DFT results

| crystal | system | theory | remark | Fermi level above the amorphous Al2O3 VBM at which charge states +2 and +1 have equal formation energy [eV] | EC − Et (+2/+1, a-Al2O3) [eV] | Fermi level above the amorphous SiO2 VBM at which charge states +2 and +1 have equal formation energy [eV] | EC − Et (+2/+1, a-SiO2) [eV] |
|---|---|---|---|---|---|---|---|
| an O vacancy near the interface of amorphous Al2O3 on amorphous SiO2 | 4.4 Å into the amorphous Al2O3 from interface 1, at a site bonded to 3 Al | HSE06 hybrid DFT | one site in one model; a metastable level; includes a wider rearrangement of the stack; not converged with the cell's size; a lower structure may be missing; this method missed its lab check | 3.74 | 1.70 | 4.26 | 3.22 |